Crystal	Symmetry	Case	experiment	Functional	Remark	Result
Ru₄SnGe₂Si(210) slab	P1	-	-	DFT-r2SCAN	-	surface energy 1.7 J m-2
Ac₃Ni₄Rh₂B₆C₃	I4/mmm	-	-	DFT-PBEsol	-	ΔEf -0.4 eV atom⁻¹
BaLa₁₂	P3̄	-	-	r²SCAN+rVV10	-	calculated band gap 0.0 eV
ZrRuAs	P-62m	(11-21) surface	-	DFT-r2SCAN	-	surface energy 1.5 J m-2
Ni₂₀Sn₂GeB₆	Fm3̄m	-	-	DFT-r2SCAN	-	cell volume per atom 10 Å³/atom
LiCo₆Ge₆(101̄1) slab	P6/mmm	-	-	PET-MAD	-	adsorption energy of intact H₂O from a machine-learned potential, with geometries optimized by the same potential -0.77 eV
LaSc₄As₅	I4/m	-	-	DFT-r2SCAN	-	shear modulus μ 52.1 GPa; Young's modulus E 130 GPa
ZrBr2	P-1	(101) surface	-	r²SCAN+rVV10	-	surface energy 0.2 J m-2
SiS2F12	R-3	(0001) surface	-	r²SCAN+rVV10	-	ionization energy 8.0 eV
BaCaMgTe₃	C2/m	-	-	r²SCAN+rVV10	-	calculated direct gap Eg^dir 1.98 eV
Lu₂ReAl₃	P6₃/mmc	Heᵢ defect	-	DFT-r2SCAN	in a cell of 12 atoms	E_bind (single He interstitial) -1.85 eV; volume occupied by a single inserted He atom 6.4 Å^3
Ba2NdN2	R-3m	-	-	r²SCAN+rVV10	4f levels left out	ionisation energy of a free-standing layer 3.22 eV; vacuum level difference across the freestanding monolayer 0.00 eV; calculated Eg(monolayer) − Eg(bulk) 0.00 eV; exfoliation energy per unit area 48.3 meV Å⁻²
WO₂	P2₁	-	-	r²SCAN+U, under hydrostatic pressure	-	bulk modulus from hydrostatic compression 242 GPa
Li₂UMo₂O₁₀	P1̄	-	-	DFT-r2SCAN	-	shear modulus μ 16 GPa; Young's modulus E 39 GPa
Cu₂SiTe₂Se	Cmc2₁	-	-	DFT-r2SCAN	-	density 5.62 g/cm^3; signed distance to the hull of all other phases (positive above) 64 meV per atom; cohesive energy Ec 3.41 eV atom⁻¹
Bi₂CrO₄(SeO₄)₂(011) slab	C2/c	-	-	r²SCAN+rVV10	the crystal distorts in a learned potential	ionisation potential from a semi-local functional 7.63 eV; EA (semi-local DFT) 4.91 eV
MgFeIr3Be	P3m1	-	-	DFT-r2SCAN	-	density 14.23 g/cm^3; signed distance to the hull of all other phases (positive above) 78 meV per atom; cohesive energy Ec 5.58 eV atom⁻¹; D(EF) 0.34 per eV per atom
ZrVGe	P4/nmm	-	-	DFT-HSE06	-	calculated band gap 0.0 eV
NaAlO₂	Cc	-	NaAlO2 (β, Pna21): density = 2.693 g/cm³	DFT-HSE06	-	calculated direct gap Eg^dir 4.74 eV; density 2.79 g/cm^3; signed distance to the hull of all other phases (positive above) 75 meV per atom
tau-MnAl	-	-	-	DFT-r2SCAN	-	total magnetic moment per atom 0.0 μB per atom
Bi₃Mg₂Br₄	P3	-	-	DFT-HSE06	-	calculated direct gap Eg^dir 0.42 eV
Cs2CrO4	C2/m	(100) surface, no spin	-	r²SCAN+U	-	surface energy 0.1 J m-2
TiCl₂F₂	I4₁/a	-	-	DFT-r2SCAN	-	cell volume per atom 22 Å³/atom
Rb₃Zr₂I₇	P1̄	-	-	r²SCAN+rVV10	-	cell volume per atom 40 Å³/atom
LiCuP₆O₁₆	P1	-	-	r²SCAN+rVV10	-	total magnetic moment per atom 0.0 μB per atom
Nd₂AlN₃	C2/c	-	-	DFT-r2SCAN	-	B0 145 GPa
Pr₂SeS₂	Pnma	-	-	HSE06+D3	4f levels left out	calculated band gap 1.1 eV
AgCO₂(001) slab	P2₁/c	-	-	r²SCAN+rVV10	the crystal distorts in a learned potential	EA (semi-local DFT) 3.45 eV; ionisation potential from a semi-local functional 6.13 eV
La	C2/m	-	La (P63/mmc): cohesive energy = 4.47 eV per atom (0 K); La (dhcp, P63/mmc): density = 6.146 g/cm³ (297 K)	r²SCAN+rVV10	-	density 6.21 g/cm^3; cohesive energy Ec 4.25 eV atom⁻¹; D(EF) 1.151 per eV per atom
ScRu3Be2Al6	P6/mmm	-	-	DFT-r2SCAN	-	total magnetic moment per atom 0.0 μB per atom
Cd₅(SH)₂S₃BrCl	Pmn2₁	-	-	r²SCAN+D3, for its lowest face	-	E_surf 0.13 J m-2; ionisation energy (IE) for this crystal face 7.75 eV
GeSiB5	C2	(001) surface	-	DFT-PBEsol	-	surface energy 2.4 J m-2